a-InGaZnO4 (cooling rate 270 K/ps), In atom (with a share of the trapped electrons; neighbours O at 2.15, 2.22 and 2.33 Å; nearest metal Zn at 3.01 Å; 2.03 Å from the defect) at an O vacancy holding one H (charge -1; as H on metal; the missing O was bonded to 2 In and 1 Ga; nearest metals Zn at 1.7 Å, In at 2.0 Å, In at 2.5 Å, Zn at 3.0 Å and Ga at 3.5 Å) / r2SCAN meta-GGA (remark: a learned potential made the glass; it may ionize in a larger cell; metals trap two of the electrons, and in HSE06 such forms are almost never as stable as charge +1) / n_s(defect) − n_s(no defect) within the same atom's sphere 0.20